| compound | symmetry | case | method | remark | result |
|---|---|---|---|---|---|
| amorphous phase of InGaZnO$_{4}$ (3 K/ps quench) | - | In atom (with a share of the trapped electrons; neighbours O at 2.10, 2.16 and 2.29 Å; nearest metal Ga at 2.80 Å; 1.72 Å from the defect) at an O vacancy holding one H (charge -1; as H on metal; the missing O was bonded to 1 In, 1 Ga and 1 Zn; nearest metals In at 1.7 Å, Ga at 1.8 Å, Zn at 2.1 Å, Zn at 2.8 Å and Ga at 3.1 Å) | DFT (r2SCAN) | such values missed their lab check, which had only other elements; a learned potential made the glass; metals trap two of the electrons, and in HSE06 such forms are almost never as stable as charge +1 | ¹¹⁵In nuclear quadrupole coupling constant (C_Q) -302 MHz; asymmetry parameter η of the electric field gradient tensor 0.38 |
| the reaction NC(O)O* → CO2* + N* on Cu(111) | - | - | RPBE//rev-vdW-DF2 | not checked against measurements | energy of reaction with all species adsorbed separately -0.11 eV |
| gaseous Mo(CO)3 | - | name: tricarbonylmolybdenum | CCSD(T)//ωB97X-D3(BJ) | not checked against measurements | E(neutral) − E(anion) with both at the neutral equilibrium geometry 1.27 eV; adiabatic electron affinity (AEA) 1.36 eV; anion VDE 1.35 eV |
| cubic Sc2O3 | Ia-3 | N on O's site, in its lowest form at each charge | DFT (r2SCAN) | not checked against measurements | charge-state transition level (+2/0) referenced to the VBM 1.03 eV; d(E$_{T}$ − E$_{V}$)/dp, +2/0 level -10 meV/GPa; ∂(E$_{CBM}$ − ε(+2/0))/∂P 18 meV/GPa |
| diamond cubic silicon | - | $\mathrm{Ir_{i}}$ center, μ$_{tot}$(q = 0) = 1 μB, μ$_{tot}$(q = -1) = 0 μB | DD-r2SCAN | - | offset ΔQ of the potential energy curve minima for charge states 0 and -1 3.90 amu^½ Å; largest atom displacement on changing charge state, 0/-1 0.25 Å |
| single Hf atom adsorbed on a suspended 2H-MoSe$_{2}$ monolayer | - | - | hybrid DFT (HSE06) | the same atoms are lower as another defect; such sites, shapes and spins missed their lab check | Bader (QTAIM) charge of the Hf atom, q = +1 1.09 e; total magnetic moment (spin only) in charge state 0 2 μ_B; d$_{NN}$(Hf–Se), q = 0 2.40 Å; height of hafnium above the surface atomic plane of the 2D layer (charge state 0) 0.98 Å; Bader (QTAIM) charge of the Hf atom, q = 0 1.47 e; total magnetic moment (spin only) in charge state -1 1 μ_B |
| [Ru(cyclo-CCH$_{2}$CH$_{2}$CHCHCH$_{2}$CH$_{2}$CH)(CO)$_{3}$] adsorbed on the (0001) surface of ruthenium | - | - | rev-vdW-DF2 | a ligand is bound by another atom than usual | shortest Ru-Ru bond length at the adsorbate/surface interface 2.64 Å; closest C(ads)–Ru(surf) contact 2.05 Å; closest H(ads)–Ru(surf) contact 1.81 Å; longest Ru–C bond in the adsorbed species 2.14 Å; longest carbon-carbon bond length in the adsorbate 1.56 Å; longest C–H bond in the adsorbed species 1.17 Å |
| cubic carbon | #227 | $\mathrm{Li_{i}}$ center, charge state +1, free-carrier scattering neglected, defect concentration 1 × 10²⁰ cm⁻³ | r2SCAN + T-matrix and Boltzmann transport | this method missed its lab check on dopants that give free carriers | mode-averaged phonon-defect scattering rate at 4 THz with only the interatomic force constants (IFCs) perturbed 0.038 ns⁻¹; mode-averaged phonon-defect scattering rate at 6 THz with only the interatomic force constants (IFCs) perturbed 0.20 ns⁻¹; mode-averaged phonon-defect scattering rate at 8 THz with only the interatomic force constants (IFCs) perturbed 0.66 ns⁻¹; mode-averaged phonon-defect scattering rate at 12 THz with only the interatomic force constants (IFCs) perturbed 3.5 ns⁻¹; mode-averaged phonon-defect scattering rate at 16 THz with only the interatomic force constants (IFCs) perturbed 12 ns⁻¹; mode-averaged phonon-defect scattering rate at 24 THz with only the interatomic force constants (IFCs) perturbed 49 ns⁻¹ |
| ZrO$_{2}$:Al,F (P21/c monoclinic) with 3.12% cation-site Al and 1.56% anion-site F | - | no applied stress, one SQS realization with cell contents Zr$_{31}$AlO$_{63}$F | DFT (LDA) | not checked against measurements | shortest lattice parameter of the pseudocubic cell 5.082 Å; intermediate pseudocubic lattice parameter 5.159 Å; largest of the three pseudocubic cell lengths 5.253 Å |
| zinc-blende SiGe | - | $\mathrm{F_{i}}$-$\mathrm{V_{Si}}$ complex, ordered compound, not a random alloy, M$_{tot}$(q = -1) = 2 μB, M$_{tot}$(q = -2) = 1 μB | DFT (r2SCAN) | the same atoms are lower as another defect; the spin is unsure; one charge would lose its carrier to a band; such energies were too low in their lab check | vertical absorption energy for exciting an electron from the defect at charge -2 to the conduction band 0.10 eV; vertical luminescence energy for valence-band hole capture, initial defect charge -2 0.68 eV |
| the reaction Ir(EtCp)(chd)(g) + 13 HCOOH(g) → Ir(s) + 26 CO(g) + 43/2 H2(g) | - | chd: 1,3-cyclohexadiene | r2SCAN+rVV10//rev-vdW-DF2 | this method missed its lab check, putting depositions too far uphill | ΔE$_{rxn}$ (electronic) 34.64 eV; free energy change of the reaction at 200 °C, 1 bar of each gas 6.73 eV; free energy change of the reaction at 300 °C, 1 bar of each gas 2.09 eV; free energy change of the reaction at 400 °C, 1 bar of each gas -2.59 eV |
| TiN(111), with a full layer of O in the places of the next N, and H on one O in three | - | Hf atom (in C6H18HfN3; bonded to 3 N, and to O of the surface) of the adsorbed product of the step O-H* + Hf(NMe2)4 → O-Hf(NMe2)3* + HNMe2, coverage 1.08 per nm² | r2SCAN+rVV10 | an idealized termination; the product may have lower forms | bonded Hf–N distance 2.02 Å; Hf–O(surf) bond length 2.08 Å; perpendicular height above the outermost heavy atom of the adsorbate-free substrate 2.1 Å |